amorphous InGaZnO4 with a low mass density of 5.53 g cm⁻³, O atom (neighbours Ga at 1.82 Å (which has 4 O), Zn at 1.99 Å (4 O), In at 2.10 Å (5 O)), pristine, quenched model 2, 1 eV broadening, energies calibrated against the measured ZnO peak by r2SCAN with half a core hole (remark: such values missed their lab check; a learned potential made the glass) => E_onset (O K-edge, σ = 0.25 Mb) 531.51 eV, O K-edge XAS centroid (528–548 eV) 538.86 eV, 1st peak energy in O K-XANES (of 4 peaks) 534.2 eV, O K-edge XAS peak position (peak 2 of 4) 536.3 eV, O K-edge photoabsorption peak location (no. 3 of 4) 539.4 eV, location of the 4th of 4 maxima in the O K-edge absorption cross-section 545.4 eV